DFT results

Q: What does r²SCAN molecular dynamics give for the recoil ejection of W from the surface of initially bare W(110), then modified (added O: 10.6 per nm²) (kick along the outward normal to the W atom, which has 10 W-W and 3 W-O bonds to the surface and lies 1.16 Å below the highest atom, 0.85 nm² cell at 0 K, one trajectory after a recoil of 17.97 eV)?
A: The W height change z(13.65 fs) − z(0) is 0.58 angstrom, the W height change z(25.17 fs) − z(0) is 1.02 angstrom, the W height change z(39.76 fs) − z(0) is 1.56 angstrom, the W height change z(52.59 fs) − z(0) is 2.01 angstrom, the W height change z(69.16 fs) − z(0) is 2.54 angstrom and the W height change z(86.98 fs) − z(0) is 3.05 angstrom.